Simulation summary

compound & case & functional & remark & C 1s core-level binding energy relative to E$_{F}$ (calibrated against one experimental peak) [eV] \\
\hline
O(2×2)/Ru(0001) surface with hcp-site O at 1/4 ML coverage & C atom (in C6H18N3Sn; bonded to 3 H and N; C-N 1.41 Å) of reacted Sn(NMe2)4 (split into C6H18N3Sn (on Ru) and C2H6N (on Ru)), coverage = 0.99/nm2 & RPBE ΔSCF on r2SCAN+rVV10 geometries & its lab check passed, but had no case like this; other products may be lower & 285.00 \\
bare (0001)-oriented cobalt surface & C atom (bonded to H and 2 C) of intact adsorbed aniline, coverage = 1.19/nm2 & PBEsol ΔSCF on r2SCAN+rVV10 geometries & its lab check passed, but had no case like this & 284.82 \\